First-principles data

Within r²SCAN+rVV10//rev-vdW-DF2, the HCOOH* → COOH* + H* step on the (10-15) facet of Ru precovered with 2.2 TMM per nm² (1.35 nm² cell, tmm: trimethylenemethane) (remark: the same calculation in rev-vdW-DF2 missed its lab check on clean surfaces' barriers; the layer rearranges into a lower form than its reference; an adsorbed state may be short-lived; the layer has a lower arrangement that the search missed; the barrier may be too high, as the path starts above the reactants' lowest state; counts from the reactant's rearranged layer; the top may be too high, as its layer is in a higher form than the reactant's; the search may have missed a lower arrangement of the layer) is found to have a reaction barrier measured from the adsorbed reactant of 0.60 eV.